## Rb2TlInO4 (space group P2/m, no. 10)
DFT-LDA results
mean electronic dielectric constant ε_∞: 4.642
isotropically averaged refractive index n(λ → ∞): 2.155